Task: estimate the DFT-PBE result for PdPtGeSi (Pm).
Answer: volume 16.0 Å³/atom

Task: estimate the DFT-PBE result for Cl incorporated on the S sublattice (Cl_S) in a sheet of TiSSe (1 in every 12 substituted) (remark: doubtful).
Answer: work function 5.34 eV

Q: What does MS2 give for Cd5S3Se2 (R3m)?
A: The calculated widest gap near the Fermi level is 1.072 eV and the calculated gap between filled and empty levels is 1.072 eV.

Q: What does DFT-PBE give for ScAlN2 (C2/m)?
A: The volume is 10.1 Å³/atom.